Calculated properties

Task: estimate the r2SCAN result for a Zn atom (bonded to 5 O; 3.37 Å from the defect) at interstitial H (charge -1; as H on metal; nearest metals In at 1.9 Å, In at 1.9 Å, In at 3.1 Å, In at 3.3 Å and Zn at 3.4 Å) in amorphous oxide of In and Zn in the atomic ratio 5:1 (remark: not checked against measurements; a learned potential made the glass; usually not the lowest form at this charge; without the cell's charged background, about 0.2 eV higher per unit of positive charge; with the core hole its sign may differ).
Answer: initial-state chemical shift of the Zn 1s binding energy from its mean in the defect-free film 0.27 eV and initial-state Zn 1s core-level binding energy shift relative to the same atom in the defect-free structure -0.03 eV

Task: estimate the r2SCAN on HSE06 geometries result for the complex formed by a Cu interstitial and a Ca atom occupying an Al lattice site in α-Al₂O₃ (charge +2, spin 1, about C1 symmetry, nucleus: O with 4 Al at 1.90 to 2.14 Å and 1 Cu at 1.92 Å, 1.92 Å from the atom with the most spin).
Answer: ¹⁷O quadrupole coupling constant -3.06 MHz and integrated spin magnetization in the atom's Voronoi volume 0.153 electrons

Q: What does r2SCAN+rVV10 give for the reaction SiH4(g) + NH2* → NH(SiH3)* + H2(g) (exchange with a surface group; the two bonds swap partners) at a surface Al atom on AlN (10-10) surface, otherwise clean (a neighbouring N bears H, 1.23 nm² cell) (remark: not checked against measurements; other bonds change too)?
A: The activation barrier from the adsorbed state is 1.60 eV, the apparent activation energy (TS relative to the separated reactants) is 0.92 eV and the barrier for the back reaction of the adsorbed products is 2.09 eV.

Q: What does rev-vdW-DF2 give for the reaction CHCHCHCCHCH* + O* → CHCHCCHCCH* + OH* on Rh(100) (remark: not checked against measurements)?
A: The reaction energy with each species adsorbed separately is -0.29 eV.

Task: estimate the r2SCAN+rVV10 result for a single Hf adatom on monolayer MoSe2 (remark: this method missed its lab check on metal adatoms; functionals disagree on its spin; one such structure, met by chance).
Answer: adsorption energy vs. the gas-phase atom in the incorporated or restructured geometry -4.563 eV

Q: What does HSE06 ΔSCF on r2SCAN+rVV10 geometries give for an N atom (in C9H17N2O3Zr; bonded to 2 C and Zr; one of 2 alike) of the adsorbed product of the step O-Zr(C5H5)(NMe2)2* + O3 → O-Zr(NMe2)2(C5H5O3)* (earlier: ZrCp(NMe2)3 binds at O-H and loses NMe2 as HNMe2) on α-cristobalite SiO₂(101) surface with 4.9 single silanol groups per nm² (coverage 0.61 per nm²) (remark: its lab check passed, but had no case like this; the product may have lower forms)?
A: The N 1s binding energy (referenced to the vacuum level of the adsorbate-free surface, calibrated to one measured line) is 403.28 eV.

Task: estimate the r2SCAN result for the complex formed by the O self-interstitial and a W atom occupying a Hf lattice site in HfZrO₄ [Pc, no. 7] (polar orthorhombic phase, Hf and Zr in alternate (001) planes, charge +2, at a 3-fold site of O, C1 symmetry, atom: the defect's O, with 1 O, 2 Zr and 1 Hf as neighbours).
Answer: Einstein frequency along the stiffest axis (all other atoms fixed) 702 1/cm, single-atom vibrational frequency along the axis of intermediate stiffness with all other atoms frozen 551 1/cm and lowest vibrational wavenumber from the single-atom partial Hessian (all other atoms frozen) 302 1/cm

Task: estimate the HSE06 result for a F atom occupying an O lattice site in C-type La₂O₃ (remark: this charge state isn't settled).
Answer: shortest F–La bond length, q = -1 2.48 Å and Δr(F) from the lattice site, q = -1 0.15 Å

Task: estimate the PBEsol on rescaled r2SCAN geometries result for a B interstitial in NbAl₃ [I4/mmm, no. 139] (most stable site, B next to 4 Al and 2 Nb, B taken from α-rhombohedral B) (remark: not checked against measurements).
Answer: E_sol (no ZPE) 1.57 eV

Task: estimate the harmonic transition-state theory on optB88-vdW//rev-vdW-DF2 result for the reaction Ti(CH3)2Cp2* → Ti(CH3)Cp2* + CH3* on Si-terminated C54-TiSi2(111) precovered with 17.6 Ti per nm² (1.82 nm² cell) (remark: the same calculation in rev-vdW-DF2 missed its lab check on clean surfaces' barriers; the program warned about an electronic state; a lower path, on which other bonds change too, may exist; only an estimate, as no saddle converged; may be too fast, as any rise to the separated fragments isn't counted).
Answer: log₁₀ of the surface reaction probability per collision from the gas phase at 300 °C 0.0

Task: estimate the optB88-vdW//rev-vdW-DF2 result for the AlCl₃ + NiCl₂ → AlCl₄ + NiCl reaction with all species adsorbed on Al-terminated Ni₂Al₃(10-11) (remark: this method puts whole depositions too far uphill).
Answer: reaction energy with each species adsorbed separately 0.56 eV

Q: What does PBEsol give for Pt/Ta(100) (single adatom) (remark: the same calculation in r2SCAN+rVV10 missed its lab check on metal adatoms)?
A: The adsorption energy referenced to the isolated gas-phase atom (negative if bound) is -8.129 eV.

Q: What does r2SCAN give for Mn-doped InGaZnO₄ (R3m, 11.1% of In sites substituted, 1.4×10²¹ cm⁻³) (crystal with Ga and Zn in separate layers, periodic array of neutral dopants, at the undoped r2SCAN lattice, no spin-orbit coupling) (remark: not checked against measurements; one dopant per cell can't show mixed charge states)?
A: The free carriers per dopant in the host bands is 0.00.

Q: What does HSE06 on r2SCAN geometries give for 3.0×10²¹ cm⁻³ Se-doped SiC (polytype 4H, P63mc, Si-site dopant fraction 6.25%) (periodic array of neutral dopants, site beside 4 C (quasi-cubic), at the undoped r2SCAN lattice, site symmetry m, no spin-orbit coupling) (remark: not checked against measurements)?
A: The computed band gap Eg of the undoped host is 3.137 eV.

Task: estimate the CCSD(T) with measured sublimation enthalpies result for the reaction of WCl₆(g) with 3 H₂O(g) to give W(s), 3/2 O₂(g) and 6 HCl(g).
Answer: enthalpy of reaction at 298 K 7.39 eV

Task: estimate the PBEsol on HSE06 geometries result for an O vacancy (charge 0; 2.3 Å into the amorphous SiO2 from the interface at the C face (000-1) of 4H-SiC; nearest its centre are Si at 1.4 Å, Si at 1.4 Å and O at 2.4 Å) in a stack of nitrided SiO₂ layer on the basal faces of 4H-SiC (remark: atoms' shifts narrowly missed their lab check; one small model of the interface).
Answer: change in initial-state N 1s binding energy caused by the defect at one atom 3.7 Å from its centre 0.02 eV and change in initial-state Si 2p binding energy caused by the defect at one atom 4.0 Å from its centre 0.06 eV

Task: estimate the harmonic transition-state theory on RPBE//rev-vdW-DF2 result for the reaction AlH3(N(CH3)3)* → AlH3* + N(CH3)3* on Mo(110) precovered with 8.0 Cl per nm² (1.12 nm² cell) (remark: the barrier may be too high, as the path starts above the reactants' lowest state; the layer rearranges into a higher form than its reference, and a lower one may exist; only an estimate, as no saddle converged; may be too fast, as any rise to the separated fragments isn't counted).
Answer: log10(sr) at 300 °C, with sr the reactive sticking coefficient without blocking by the layer -15.1

Q: What does rev-vdW-DF2//r2SCAN+rVV10 give for the reaction La* + 3 F* + 2 PEt3(g) → La vacancy + LaF3(PEt3)2(g) at a top La atom (originally bonded to 9 F) on LaF3(0001) (1.33 nm² cell) (remark: not checked against measurements)?
A: The ΔE_rxn per atom removed (overall reaction) is 3.73 eV.

Task: estimate the LAK on r2SCAN geometries result for an O atom (bonded to 1 In, 2 Ga and 1 Zn; 3.50 Å from the defect) at an O vacancy holding one H (charge -1; as H on metal; the missing O was bonded to 2 In and 2 Ga; nearest metals In at 1.6 Å, In at 2.1 Å, Ga at 2.2 Å, Ga at 2.3 Å and Zn at 3.4 Å) in amorphous In-Ga-Zn oxide (In:Ga:Zn = 2:3:1) (remark: such values missed their lab check; a learned potential made the glass; metals trap two of the electrons, and in HSE06 such forms are almost never as stable as charge +1; the sign means little, as η is near 1).
Answer: C_Q (e²qQ/h) of ¹⁷O 2.04 MHz

Task: estimate the HSE06 ΔSCF on r2SCAN+rVV10 geometries result for a C atom (in C8H25HfN4; bonded to 3 H and N; C-N 1.46 Å; one of 2 alike) of reacted Hf(NMe2)4 (turned into C8H25HfN4 (with H from the slab, on O)) on Si₀.₅Ge₀.₅(100) with every Si–Ge dimer saturated by OH (on Si) and H (on Ge), adjacent dimers in a row oppositely oriented (coverage 0.82 per nm²) (remark: not checked against measurements; one random arrangement of the alloy; other products may be lower).
Answer: core-level C 1s binding-energy shift relative to C bonded to 3 H and N in gaseous Hf(NMe2)4, a mean over 8 such atoms -1.33 eV

Task: estimate the r2SCAN result for the complex formed by a S-site vacancy and a Re atom occupying a Mo lattice site in molybdenite (MoS₂) [P6₃/mmc, no. 194] (2H polytype, at the measured lattice, charge +1, atom: S with 1 Re at 2.37 Å and 2 Mo at 2.40 to 2.41 Å, 2.4 Å from the defect).
Answer: net Bader charge on S in the ground state -0.54 e and S Bader charge variation ΔQ with respect to the perfect lattice 0.08 e

Task: estimate the r2SCAN result for an O atom (bonded to 3 In and 1 Zn; 3.89 Å from the defect) at an O vacancy holding one H (charge -1; as H on metal; the missing O was bonded to 3 In and 1 Zn; nearest metals In at 2.1 Å, In at 2.1 Å, Zn at 2.2 Å, In at 2.6 Å and Zn at 3.7 Å) in amorphous mixed oxide of indium, gallium and zinc in the atomic proportions 10:1:1 (remark: not checked against measurements; a learned potential made the glass; it may ionize in a larger cell; metals trap two of the electrons, and in HSE06 such forms are almost never as stable as charge +1; without the cell's charged background, about 0.2 eV higher per unit of positive charge; with the core hole its sign may differ).
Answer: initial-state chemical shift of the O 1s binding energy from its mean in the defect-free film -0.22 eV and initial-state O 1s core-level binding energy shift relative to the same atom in the defect-free structure -0.26 eV

Task: estimate the ωB97X-D3(BJ) result for gaseous NbCl5(py)⁻ (doublet, anion of: pentachloro(pyridine)niobium).
Answer: length of the shortest bond between central Nb and ligand Cl 2.347 Å, longest Nb(center)–Cl(ligand) distance 2.423 Å, distance between the niobium and nitrogen atoms 2.349 Å, smallest Cl–Nb–Cl bond angle 90 deg, maximum bond angle θ(Cl-Nb-Cl) 176 deg and smallest angle subtended at niobium by its chlorine and nitrogen neighbours 81 deg

Task: estimate the r2SCAN+rVV10 result for a surface Ru atom (bonded to O and 9 Ru, and to Cl of the adsorbate; 1.1 Å below the adsorbate-free surface's top heavy atom; one of 2 alike) beside intact adsorbed WCl5 on (2×2)-O/Ru(0001) (0.25 ML, hcp hollow) (coverage 0.99 per nm²).
Answer: r(Ru-O) 2.02 Å, shortest Ru-Ru bond distance 2.57 Å, upper end of the Ru–Ru bond-length range 2.85 Å and surface–adsorbate Ru–Cl bond length 2.46 Å